DFT results

We ran r2SCAN on Sn substituting for Mo in HfZrMoN3 (space group P63mc) (1 in 8) and found that its a-axis lattice constant is 3.073 Å, its c is 16.58 Å, its mean distance between the dopant and its 6 nearest neighbours is 2.253 Å and its atomic volume change ΔΩ/Ω_0 is 1.213 %. We ran r2SCAN on iridium at the magnesium position in akimotoite (MgSiO₃) (on 1 of 14 sublattice sites) and found that its a-axis lattice constant is 4.733 Å, its c is 13.70 Å, its mean distance between the dopant and its 6 nearest neighbours is 2.164 Å and its atomic volume change ΔΩ/Ω_0 is 1.121 %. When Cu₃Ag₄Co (space group P3m1) is calculated with PBEsol, the a-axis lattice constant is 2.721 Å and the c is 17.56 Å. We ran r2SCAN on TiMo5Pt2 (space group P-4m2) and found that its a-axis lattice constant is 4.988 Å and its c is 4.995 Å. When phosphorus at the antimony position in Sr₃BSbO₃ (space group P6₃/mmc) (on 1 of 6 sublattice sites) is calculated with r2SCAN, the a-axis lattice constant is 5.330 Å, the c is 13.53 Å, the mean distance between the dopant and its 8 nearest neighbours is 3.329 Å and the atomic volume change ΔΩ/Ω_0 is -1.556 %. When Ga₃In₄As₆Sb (space group R3m) is calculated with r2SCAN, the a-axis lattice constant is 4.237 Å and the c is 72.77 Å. When magnesium at the niobium position in lithium niobite (NbLiO₂) (on 1 of 8 sublattice sites) is calculated with r2SCAN, the a-axis lattice constant is 2.911 Å, the c is 10.35 Å, the mean distance between the dopant and its 6 nearest neighbours is 2.113 Å and the atomic volume change ΔΩ/Ω_0 is -0.098 %. We ran r2SCAN on titanium at the yttrium position in Y₂C₃N₆ (space group R3̄c) (on 1 of 8 sublattice sites) and found that its a-axis lattice constant is 6.353 Å, its c is 29.62 Å, its mean distance between the dopant and its 6 nearest neighbours is 2.171 Å and its atomic volume change ΔΩ/Ω_0 is -3.429 %. We ran r2SCAN on oxygen at the nitrogen position (site 2 of 4) in ScYN₂ (space group P2/m) (on 1 of 12 sublattice sites) and found that its a-axis lattice constant is 5.757 Å, its lattice parameter b is 3.329 Å, its c is 8.138 Å, its mean distance between the dopant and its 6 nearest neighbours is 2.390 Å and its atomic volume change ΔΩ/Ω_0 is -0.427 %. We ran rVV10 on sulfur at the oxygen position (site 2 of 4) in Bi₂SrO₄ (space group C2/m) (S doping level: 12.5%) and found that its a-axis lattice constant is 21.45 Å, its lattice parameter b is 4.398 Å, its c is 6.441 Å, its average distance from the impurity site to its closest neighbour is 2.539 Å and its atomic volume change ΔΩ/Ω_0 is 11.74 %. We ran HSE06 on hydrogen at the oxygen position in tetragonal zircon VBiO₄ (space group I4₁/amd) (on 1 of 24 sublattice sites) and found that its a-axis lattice constant is 7.324 Å, its c is 6.435 Å, its average distance from the impurity site to its closest neighbour is 1.715 Å and its atomic volume change ΔΩ/Ω_0 is 0.759 %. We ran PBEsol on cadmium at the aluminum position (next to 1 Al, 10 Fe and 3 Ga) in Al₄GaFe₇ (space group P3̄m1) (on 1 of 12 sublattice sites) and found that its a-axis lattice constant is 4.065 Å, its c is 10.15 Å, its mean distance between the dopant and its 14 nearest neighbours is 2.713 Å and its atomic volume change ΔΩ/Ω_0 is 1.725 %. We ran PBEsol on gold at the cobalt position (site 3 of 3) in PtCo₆Ir (space group Pmmm) (on 1 of 24 sublattice sites) and found that its a-axis lattice constant is 2.597 Å, its lattice parameter b is 5.207 Å, its c is 6.987 Å, its mean distance between the dopant and its 12 nearest neighbours is 2.575 Å and its atomic volume change ΔΩ/Ω_0 is 1.768 %. We ran PBEsol on a (001) slab of In₄Ni₄Ca₃ (roughly 8 angstroms thick, using the ordered phase's crystallographic axes) and found that its a-axis lattice constant is 7.690 Å, its average nearest-neighbour interatomic distance is 2.652 Å and its z_max − z_min of the atomic positions is 7.105 Å. We ran HSE06 on Pb substituting for Sc in ScF3 (space group Pm-3m) (1 in 8) and found that its a-axis lattice constant is 4.026 Å, its mean distance between the dopant and its 6 nearest neighbours is 2.197 Å and its atomic volume change ΔΩ/Ω_0 is -0.600 %. When arsenic at the antimony position in Sc₃Sb₂Te (space group C2/m) (on 1 of 10 sublattice sites) is calculated with r2SCAN, the a-axis lattice constant is 7.168 Å, the lattice parameter b is 12.44 Å, the c is 4.142 Å, the mean distance between the dopant and its 6 nearest neighbours is 2.764 Å and the atomic volume change ΔΩ/Ω_0 is -1.325 %. When nickel at the chromium position in GaCr₂N MAX phase (on 1 of 16 sublattice sites) is calculated with PBEsol (remark: doubtful), the a-axis lattice constant is 2.868 Å, the c is 12.18 Å, the mean distance between the dopant and its 3 nearest neighbours is 2.050 Å and the atomic volume change ΔΩ/Ω_0 is 0.560 %. We ran r2SCAN on indium at the gallium position (site 1 of 2) in AlGa₃Sb₄ (space group P4̄m2) (on 1 of 12 sublattice sites) and found that its a-axis lattice constant is 4.369 Å, its c is 12.31 Å, its mean distance between the dopant and its 4 nearest neighbours is 2.789 Å and its atomic volume change ΔΩ/Ω_0 is 1.296 %. When Sc₄Y₂O₉ (space group Cm) is calculated with r2SCAN, the a-axis lattice constant is 13.52 Å, the lattice parameter b is 3.284 Å, the c is 8.186 Å and the β angle of the conventional unit cell is 99.52 degrees. When Nb substituting for Ta in Ta2MoMn (space group P4/mmm) (1 in 16) is calculated with r2SCAN, the a-axis lattice constant is 3.137 Å, the c is 6.281 Å, the mean distance between the dopant and its 14 nearest neighbours is 2.901 Å and the atomic volume change ΔΩ/Ω_0 is 0.026 %. When phosphorus at the silicon position (site 3 of 5) in Sn₈Ge₃Si₅ (space group Pm) (on 1 of 10 sublattice sites) is calculated with r2SCAN, the a-axis lattice constant is 8.623 Å, the lattice parameter b is 4.270 Å, the c is 12.72 Å, the mean distance between the dopant and its 4 nearest neighbours is 2.503 Å and the atomic volume change ΔΩ/Ω_0 is 0.119 %. We ran r2SCAN on In₂Zr₉Sc (space group P4/mmm) and found that its a-axis lattice constant is 4.488 Å and its c is 13.54 Å. When manganese at the vanadium position in B2 RuV (space group Pm3̄m) (Mn doping level: 6.25%) is calculated with r2SCAN (remark: doubtful: the cells may be in different spin or electronic states, so their differences needn't come from the stated change), the a-axis lattice constant is 2.996 Å and the atomic volume change ΔΩ/Ω_0 is 1.010 %. We ran r2SCAN on SrHf2N3 (space group Immm) and found that its a-axis lattice constant is 3.567 Å, its lattice parameter b is 4.422 Å and its c is 11.11 Å.